| Compound | Space group | System | Functional | Remark | ΔEf [eV] |
|---|---|---|---|---|---|
| Ga₄Ir₃RuY₂ | P-4m2, No. 115 | neutral missing gallium atom (VGa) (site 2 of 3), 30-atom cell, from the pure elements | rMS-RPBEl | doubtful: it includes the strain energy of another functional's geometry | 1.24 |
| CoIn₅Y | P4/mmm, No. 123 | neutral missing cobalt atom (VCo), 28-atom cell, from the pure elements | GGA-PBEsol | - | 0.67 |
| AsGa₆P₃Sb₂ | P3m1, No. 156 | neutral missing gallium atom (VGa) (site 4 of 6), 36-atom cell, from the pure elements | GGA-PBEsol | doubtful | 3.68 |
| Ga₂Te₅ | C2/m, No. 12 | neutral missing tellurium atom (VTe) (4-fold site), 35-atom cell, Te-rich | PET-OMat-S (machine-learned potential) | doubtful: it includes the strain energy of another functional's geometry | 0.91 |
| B₂O₅SrZn | C2, No. 5 | neutral interstitial argon atom (Arᵢ), 27-atom cell, from the pure elements | TPSS | doubtful: it includes the strain energy of another functional's geometry | 3.19 |
| CdSn₅Te₆ | C2/m, No. 12 | neutral interstitial hydrogen atom (Hᵢ), 36-atom cell, from the pure elements | r2SCAN meta-GGA | - | 1.10 |
| NaO₆SrTa₂ | Cmmm, No. 65 | neutral missing oxygen atom (VO) (site 3 of 3), 30-atom cell, from the pure elements | MACE-MPA-0 (machine-learned potential) | doubtful: a label or description may not fit the structure that was computed | 6.11 |
| MgZn7S4Se4 | P3m1 | neutral S vacancy (site 1 of 4), 48-atom cell, from the pure elements | r2SCAN meta-GGA | - | 4.24 |
| PdNi5Se8 | I-4m2 | neutral Se-on-Ni antisite (6-fold site), 28-atom cell, from the pure elements | optPBE-vdW | doubtful: it includes the strain energy of another functional's geometry | 2.53 |
| B₂BaRh₂ | I4/mmm, No. 139 | neutral missing rhodium atom (VRh), 25-atom cell, from the pure elements | GGA-PBEsol | - | 3.92 |
| CaCo₅Zn₇ | C2, No. 5 | neutral missing zinc atom (VZn) (next to 1 Ca, 6 Co and 7 Zn), 26-atom cell, from the pure elements | GGA-PBEsol | - | 1.67 |
| rock-salt HfC | Fm-3m | neutral N interstitial, 54-atom cell, C-rich | vdW-DF-cx | doubtful: it includes the strain energy of another functional's geometry | 2.91 |
| AlIn₆PSb₆ | P1, No. 1 | neutral missing antimony atom (VSb) (site 6 of 6), 28-atom cell, from the pure elements | r2SCAN meta-GGA | - | 2.63 |
| TaNbP2 | C2 | neutral P vacancy (site 3 of 4), 36-atom cell, from the pure elements | r2SCAN meta-GGA | doubtful | 4.31 |
| Hf₂N₆Nb₃Ta | P3m1, No. 156 | neutral missing hafnium atom (VHf) (site 1 of 2), 48-atom cell, from the pure elements | GGA-PBEsol | - | 2.82 |
| AlGa₃N₄ | Fmm2, No. 42 | neutral missing nitrogen atom (VN) (site 1 of 4), 32-atom cell, from the pure elements | r2SCAN+D3(BJ) | - | 4.77 |
| Al₄C₆HfZr₂ | R-3m, No. 166 | neutral missing carbon atom (VC) (next to 3 Al and 3 Zr), 52-atom cell, from the pure elements | r2SCAN+SOC | doubtful: it includes the strain energy of another functional's geometry | 1.19 |
| AuCo₂Zr₃ | P4/mmm, No. 123 | neutral missing zirconium atom (VZr) (13-fold site), 24-atom cell, from the pure elements | r2SCAN meta-GGA | doubtful: it includes the strain energy of another functional's geometry | 2.15 |
| Ge₂PV₆ | P31m, No. 157 | neutral missing vanadium atom (Va_V) (14-fold site), 27-atom cell, from the pure elements | HSE06 hybrid DFT | doubtful: it includes the strain energy of another functional's geometry | 1.32 |
| In6AlAs5Sb2 | P1 | neutral Cu interstitial, 28-atom cell, from the pure elements | r2SCAN+D3(BJ) | doubtful | 1.82 |
| LiAs | P21/c | neutral H interstitial, 32-atom cell, Li-rich | HSE06 hybrid DFT | doubtful: it includes the strain energy of another functional's geometry | 1.41 |
| Co₃FeSi₄ | R3, No. 146 | neutral cobalt on the silicon site (CoSi) (next to 5 Co, 2 Fe and 6 Si), 32-atom cell, from the pure elements | HSE06 hybrid DFT | doubtful: it includes the strain energy of another functional's geometry | 1.08 |
| AgF₅Rh | C2/c, No. 15 | neutral missing fluorine atom (VF) (site 3 of 3), 28-atom cell, from the pure elements | HSE06 hybrid DFT | doubtful: it includes the strain energy of another functional's geometry | 2.48 |
| Ag₄Al₅Ca₂ | Fmmm, No. 69 | neutral native calcium interstitial (Caᵢ), 33-atom cell, from the pure elements | DFT-LDA | doubtful: it includes the strain energy of another functional's geometry | 0.00 |
| RhAsP | P1 | neutral H interstitial, 36-atom cell, from the pure elements | PET-MAD-S 1.6 (machine-learned potential) | - | 0.76 |
| B₃Cd₅ClO₉ | Cm, No. 8 | neutral missing oxygen atom (VO) (site 3 of 5), 36-atom cell, from the pure elements | DFT-LDA | doubtful: it includes the strain energy of another functional's geometry | 4.81 |
| Cd₂MgSe₄Zn | Pm, No. 6 | neutral missing zinc atom (VZn), 32-atom cell, from the pure elements | r2SCAN+D3(BJ) | - | 4.01 |
| Nb₃Se₈W | - | neutral missing niobium atom (VNb) (site 1 of 3) in a sheet, 36-atom cell, from the pure elements | PET-OMat-S (machine-learned potential) | - | 4.93 |
| C₄MoTi₂Zr | R3m, No. 160 | neutral molybdenum on the zirconium site (MoZr), 32-atom cell, from the pure elements | r2SCAN meta-GGA | - | 2.02 |
| F₆IrZn | R-3, No. 148 | neutral interstitial copper atom (Cuᵢ), 32-atom cell, from the pure elements | SOGGA | doubtful: it includes the strain energy of another functional's geometry | 0.76 |
| Fe₃GaSn₂ | P6/mmm, No. 191 | neutral missing iron atom (VFe), 36-atom cell, from the pure elements | PET-OMat-S+D3(BJ) (machine-learned potential) | - | 1.10 |
| Ba₈CaSr₂ | P-1, No. 2 | neutral missing strontium atom (VSr), 33-atom cell, from the pure elements | r2SCAN meta-GGA | - | 1.10 |